rev-vdW-DF2 gives adsorbed CH2CH on Hf/N-terminated HfN(100) (remark: the program warned about an electronic state) a shortest C-Hf distance (adsorbate C, surface Hf) of 2.34 angstrom, a max. C-H bond length (adsorbate) of 1.11 angstrom and an adsorbate C–C bond length of 1.37 angstrom.
ωB97M-V//r2SCAN+rVV10 gives the reaction Al(hfac)2* + F* + Hhfac(g) → Al(hfac)3* + HF(g) at a top Al atom (originally bonded to 5 F) on α-AlF3(01-12) (CN = 5 site) (1.92 nm² surface cell) (remark: not checked against measurements; a state may be metastable) a reaction energy for uptake of the ligand of 0.97 eV.
r2SCAN+rVV10 with HSE06 band edges gives Cl on P's site in zinc-blende InP [F-43m] (with the pure elements as reservoirs) (remark: not checked against measurements) a formation energy with the Fermi level at midgap of -0.37 eV and a thermodynamically stable charge state at E_F = E_VBM + E_g/2 of 2 e.
r2SCAN with a full core hole gives an O atom (neighbours Zn at 2.05 Å (which has 4 O), In at 2.17 Å (5 O), In at 2.19 Å (3 O), In at 2.30 Å (6 O); 2.94 Å from the defect) at an O vacancy (charge 0; the missing O was bonded to 2 In and 1 Zn; nearest metals In at 1.8 Å, Zn at 2.2 Å, In at 2.5 Å, Ga at 3.3 Å and In at 3.6 Å) in amorphous InGaZnO4 of low density (4.75 g/cm³) (remark: such values missed their lab check; a learned potential made the glass; includes a lasting rearrangement of the glass) a defect-induced shift of the same atom's O K-edge onset of -0.28 eV and a centre-of-gravity shift of the O K-edge absorption spectrum with respect to the same atom in the defect-free cell of 0.00 eV.
r2SCAN molecular dynamics gives one impact of a neutral 75 eV Ar atom on bare Si(100), with buckled dimers (p(2×2)) (incident along the normal, aimed at a point 0.1 Å from the highest Si atom, on a line that passes 0.10 Å from Si at the top and 1.82 Å from Si 1.4 Å below the top, slab at 0 K, depths below the host's highest atom, negative above it) (remark: one trajectory, not a mean) a depth of the impinging particle after 0.7 fs of simulation time of -3.77 angstrom, a depth of the impinging particle after 4.1 fs of simulation time of -3.12 angstrom, a depth of the impinging particle after 7.5 fs of simulation time of -2.47 angstrom, a depth of the impinging particle after 11 fs of simulation time of -1.82 angstrom, a depth of the impinging particle after 14.7 fs of simulation time of -1.18 angstrom and a depth of the impinging particle after 16.4 fs of simulation time of -0.96 angstrom.
rev-vdW-DF2 gives the reaction Ru(CH2CHCH2)2(cod)* + O* → Ru(cyclo[CCH2CH2CHCHCH2CH2CH])(CH2CHCH2)2* + OH* on Ru(0001) (cod: 1,5-cyclooctadiene) (remark: this method missed its lab check) an activation energy relative to the separately adsorbed reactants of 1.41 eV.
r2SCAN+rVV10 predicts that the reaction CH3* + H* → CH4(g) (recombinative desorption) at two bonded surface atoms (Ge-CH3 and Sn-H) on otherwise H-covered Ge(110) (1.36 nm² cell) (remark: the surface rearranged as it relaxed) has a zero-point vibrational energy correction to the barrier height of -0.06 eV and a change in the reaction energy on including ZPE, with the products fully separated of 0.03 eV.
transition-state theory on rev-vdW-DF2//r2SCAN+rVV10 gives tricarbonyl(1,3-cyclohexadiene)ruthenium adsorbed on a full inhibitor layer of acetic acid (bound by AcOH + OH* → C2H3O2* + H2O; 3.4 per nm²) on amorphous SiO2 with 4.1 OH/nm² (1.45 nm² supercell) (remark: not checked against measurements; one patch of a glass that a learned potential made; the slab has a lower form; with estimated vibrations) a common logarithm of k_des in s⁻¹ for the molecularly adsorbed species leaving intact at 150 °C of 11.9.
HSE06 on r2SCAN geometries gives an O atom (neighbours Zn at 2.02 Å (which has 4 O), Zn at 2.03 Å (4 O), Zn at 2.10 Å (4 O), Zn at 2.14 Å (4 O), Zn at 2.29 Å (5 O); H at 2.13 Å; 2.13 Å from the defect) at interstitial H (charge 0; as H on metal; nearest metals Zn at 1.7 Å, Zn at 2.0 Å, Zn at 2.0 Å, Zn at 2.7 Å and Zn at 3.1 Å) in amorphous ternary oxide containing indium and zinc in a mole ratio of 1 to 3 (remark: a learned potential made the glass; the structure isn't a minimum in HSE06; this form is never the stable one in HSE06) an isotropic component of the ¹⁷O hyperfine tensor of -43.0 MHz, a principal ¹⁷O HFCC (smallest in magnitude) of -11.0 MHz, an oxygen-17 principal hyperfine parameter A of intermediate magnitude of -12.0 MHz and a largest-magnitude principal value of the ¹⁷O hyperfine tensor of -106 MHz.
r2SCAN+rVV10 gives (benzene)(1,3-cyclohexadiene)ruthenium adsorbed on Co(0001), with a full layer of H in fcc hollows (coverage 1.19 per nm², intact) a Bader charge on the adsorbate (net, positive for electron loss) of 0.06 e, a change in surface work function due to the adsorbate of -0.62 eV and an absolute net spin population of the adsorbate from Hirshfeld analysis of 0.00 μB.
rev-vdW-DF2 gives the sublimation 1/2 Al2(C12H27O4Si)2(Me)4(s) → AlC14H33O4Si(g) (C12H27O4Si has SMILES CC(C)(C)O[Si]([O-])(OC(C)(C)C)OC(C)(C)C) (molecular crystal, space group Pnn2, 2 formula units per primitive cell) (remark: this method missed its lab check on differences between like compounds; this functional's sublimation energies depend on the pseudopotentials) an electronic sublimation energy (no vibrational corrections) of 162.0 kJ/mol and a Δ_subH at 298 K (approximated by static Δ_subE − 2RT) of 157.0 kJ/mol.
r2SCAN+rVV10 predicts that a Cl atom (bonded to Al of the surface; accepting an H bond from F) of reacted HCl (split into Cl (on Al) and H (on F)) on AlN(0001) surface with three F atoms per four surface Al atoms (1.00 nm⁻² coverage) (remark: the slab has an unscreened polarization field; other products may be lower) has a Cl(adsorbate)-Al(surface) bond distance of 2.21 angstrom, a H···acceptor distance of the hydrogen bond accepted from F of 1.67 angstrom and a Δz above the uppermost heavy atom of the adsorbate-free surface of 0.5 angstrom.
a collision-limit estimate on CCSD(T)//PBE0-D3(BJ) predicts that the gas-phase reaction Ru(EtCp)Me(CO)2 → Ru(EtCp)Me(CO) + CO (remark: not checked against measurements) has a log10 of the upper limit to the high-pressure-limit rate constant (s⁻¹) at 200 °C of -3.9, a log10 of the upper limit to the high-pressure-limit rate constant (s⁻¹) at 300 °C of 0.0 and a log10 of the upper limit to the high-pressure-limit rate constant (s⁻¹) at 400 °C of 2.8.
r2SCAN+rVV10 gives P42/nmc tetragonal ZrO2, Co on 9.38% of cation sites, compensating O vacancies on 4.69% of O sites (fully relaxed, single Zr29Co3O61 SQS) an average Bader charge of Co of 1.37 e, an average Bader charge of Zr of 2.69 e and an average Bader charge of O of -1.34 e.
ωB97M-V//ωB97X-D3(BJ) predicts that the gas-phase dissociative ionization e⁻ + ZnEt2(NCMe) → ZnEt(NCMe)⁺ + C2H5 + 2 e⁻ (NCMe: acetonitrile) (remark: not checked against measurements) has a thermochemical threshold E_th(0 K) of 7.62 eV.
rev-vdW-DF2 predicts that the reaction Ni(tmeda)Cl2* → Ni(CH3N(CH2)CH2CH2N(CH3)CH3)Cl2* + H* on Al/Ni-terminated NiAl(110) precovered with 12.2 Al per nm² (1.64 nm² cell, tmeda: tetramethylethylenediamine) (remark: this method missed its lab check on clean surfaces' barriers; an adsorbed state may be short-lived; it may split as it lands; only an estimate, as no saddle converged) has an E_TS − E_IS, with the adsorbed reactant as initial state of 0.77 eV.
r2SCAN+rVV10 gives w-GaN with Be at 6.25% of the metal sites and charge-balancing vacancies at 2.08% of the N sites (fully relaxed, single Ga45Be3N47 SQS) (remark: not checked against measurements) a lattice constant a of 3.162 angstrom and a c-axis lattice parameter of 5.161 angstrom.
DFT (PBEsol) gives tetragonal (P42/nmc) Hf0.5Zr0.5O2 with Sc on 6.25% of the cation sites and compensating vacancies on 1.56% of the O sites (clamped to the polar phase's (111) plane at +2% biaxial strain, in its own lowest orientation, one quasi-random Hf15Zr15Sc2O63 cell) (remark: not checked against measurements; the tetragonal cell is distorted, and is tetragonal only on average) a shortest edge length of the pseudo-cubic unit cell of 5.079 angstrom, an intermediate pseudocubic lattice constant of 5.101 angstrom and a pseudocubic long-axis length of 5.190 angstrom.
transition-state theory on HSE06-D3(BJ)//r2SCAN+rVV10 predicts that the reaction BuPO3H2 → O2P(OH)Bu* + H* (by O-H scission; BuPO3H2 = butylphosphonic acid) on amorphous Al2O3 with 7.2 OH/nm² (in-plane cell area 1.11 nm², pressure of the gas 10 Pa) (remark: r2SCAN+rVV10 missed its lab check on sticking probabilities; one patch of a glass that a learned potential made; other bonds change too; the slab has a lower form; with estimated vibrations) has a log10 of the forward rate constant from the adsorbed state (s⁻¹) at 250 °C of 7.6.
ωB97M-V/SMD//B3LYP-D4 predicts that the rupture of the SiF-Si backbond by OH⁻ in an aqueous medium at a dimer of Si(100) modeled as a Si9 cage with H termination (3 extra explicit H2O, [etchant] = 1 M, associative pathway) (remark: this method missed its lab check) has a product complex (PC) electronic energy relative to infinitely separated reactants of -175.0 kJ/mol.
PBEsol on rescaled r2SCAN geometries (VASP) gives Zn_In at the ISF on the (111) plane in indium antimonide (InSb) [F-43m] (net charge -1 e) (remark: not checked against measurements; uncertain by about 0.005 eV from the potential step across the fault) a dopant segregation energy at the site closest to the fault plane, taken from the side of the polar fault with the lower dopant energy, negative values meaning segregation is favored of 0.040 eV and a dopant segregation energy at the most favorable site near the fault, taken from the side of the polar fault with the lower dopant energy, negative values meaning segregation is favored of 0.015 eV.
rev-vdW-DF2 gives a single nickel solute atom on a substitutional site 3.7 Å below the (110) surface of copper (remark: this method missed its lab check on pure metals) a substitution energy relative to bulk Cu and ferromagnetic bulk Ni of -0.05 eV.
hybrid DFT (HSE06) gives a defect pair of zirconium on the hafnium site and interstitial hydrogen (Zr(Hf)–H(i)) in baddeleyite-type hafnium oxide (total spin moment of 1 μB in the 0 charge state and 0 μB in the -1 charge state, with a metastable structure in the 0 charge state) (remark: one charge is never the lowest (negative U)) an offset ΔQ of the potential energy curve minima for charge states 0 and -1 of 3.16 amu^½ Å and a largest single-atom relaxation between charge states 0 and -1 of 0.56 angstrom.
rev-vdW-DF2 predicts that adsorbed Mo(CH3NCH2) on Mo(321) has a Bader charge on the adsorbate (net) of -0.57 e, a ΔΦ_ads at an area of 1.11 nm² per adsorbate of -0.52 eV and a top harmonic vibrational frequency of the adsorbed species of 2974 cm-1.